cubic HfFeZn2 (#225) was studied in r²SCAN, where its mean atomic volume equals 15.2 Å³/atom.
hexagonal W2Be2C3 (#194) was studied in r²SCAN, where its mean atomic volume equals 8.8 Å³/atom.
Within r2SCAN+rVV10, Ga2GeTe4 (P21/m) is found to have a mean atomic volume of 30.4 Å³/atom.
monoclinic Ru7C (#4) was studied in r²SCAN, where its mean atomic volume equals 12.8 Å³/atom.
orthorhombic Cs4MgTl4Sn8 (#71) was studied in r²SCAN, where its mean atomic volume equals 46.8 Å³/atom.
Within r²SCAN, NaLaV2O6 (Fm-3m) is found to have a mean atomic volume of 10.9 Å³/atom.
Within r2SCAN+U, orthorhombic ZnNiTiO(PO4)2 (#62) is found to have a mean atomic volume of 11.7 Å³/atom.
monoclinic SrV2O5 (#15) was studied in r2SCAN+U, where its mean atomic volume equals 13.1 Å³/atom.